Computed values

KInSTe (space group Cc), on the lattice of AgInSTe | HSE06 | theoretical min. direct gap: 2.189 eV
ordered LiIn0.5Al0.5Se0.5S1.5 (space group P1, #1), +1.6% biaxial strain in the (001) plane | HSE06 | theoretical min. direct gap: 3.739 eV | strain energy: 1.442 meV/atom | ⟨σ_∥⟩ (tension positive): 0.642 GPa
ordered Hg0.8Zn0.2S0.8Te0.2 (space group Imm2, #44) | HISS | theoretical min. direct gap: 0.552 eV
CsBrF2 (space group R-3m, #166), -0.75% biaxial strain in the (0001) plane | vdW-DF-C09 | theoretical min. direct gap: 2.887 eV
ordered Mg0.2Cd0.2Zn0.6Se (space group R3m, #160) | DD-RSH-CAM | theoretical min. direct gap: 2.622 eV
GaAl4As4P (space group I-4m2) | HSE06 | theoretical min. direct gap: 2.143 eV
Ba4SbTe2I (space group I4/mmm, #139) | DD-r2SCANH | theoretical min. direct gap: 1.692 eV
double perovskite NaLa2TaO6, +1.5% shear strain between [010] and [100] | HSE06 | theoretical min. direct gap: 5.905 eV | strain energy: 0.536 meV/atom | shear stress τ: 0.824 GPa
ordered In0.25Al0.75N (space group Pm, #6), -2% biaxial strain in the (010) plane | HSE06 | theoretical min. direct gap: 3.684 eV
RbNaS (space group P4/nmm, #129) | vdW-DF3-opt2 | theoretical min. direct gap: 2.376 eV
KRhTe2 (space group P-3m1) | r2SCAN | theoretical min. direct gap: 1.101 eV
Ag2ZnGeTe4 (space group I-4, #82) | HSE06 | theoretical min. direct gap: 0.911 eV | hole effective mass m_h* harmonically averaged over directions: 0.186 mₑ
Mg3HgSe4 (space group R-3m) | GW (G₀W₀@r2SCAN) | theoretical min. direct gap: 1.480 eV
Ba2AuP (space group R-3m, #166) | PBEsol | theoretical min. direct gap: 0.598 eV
KScS2 (space group R-3m) | HISS | theoretical min. direct gap: 4.320 eV
Bi2Te2O7 (space group C2/m, #12) | optB88-vdW | theoretical min. direct gap: 2.951 eV
Hf2TiSe3S3 (space group P1, #1), at 1.5 GPa | r2SCAN+D3(BJ) | theoretical min. direct gap: 0.914 eV
Cs2ThBr5I (space group I4mm, #107), +1.6% uniaxial strain along [100] | PBE0 | theoretical min. direct gap: 5.577 eV | strain energy: 0.315 meV/atom | tension-positive uniaxial stress: 0.139 GPa
Cu3VS3Se (space group R3m, #160) | vdW-DF3-opt1 | theoretical min. direct gap: 1.355 eV
TiSiC2 (space group P-4m2, #115), -0.5% uniaxial strain along [110] | r2SCAN | theoretical min. direct gap: 0.809 eV
distrontium diphosphate (space group C2/m, #12), +1.12% shear strain between [001] and [010] | PBEsol | theoretical min. direct gap: 5.196 eV
ordered ZnSe0.5Te0.5 (space group R3m, #160) | HISS | theoretical min. direct gap: 1.873 eV; vs experiment: ZnSe0.5Te0.5 (alloy, F-43m): band gap 2.3 eV
tricalcium dinitride (space group P6_3/mmc, #194) | LC-ωPBE | theoretical min. direct gap: 7.320 eV; vs experiment: Ca3N2 (α, anti-bixbyite, Ia-3): band gap 1.55 eV
ordered Na0.25Li0.5K0.25I (space group I-42m, #121) | r2SCAN | theoretical min. direct gap: 4.401 eV